Calculated properties

Pt2S2SeTe (space group Pm), Sb_Te center, substitution level 1/8; PBE+D3(BJ); ΔE_sub -0.1 eV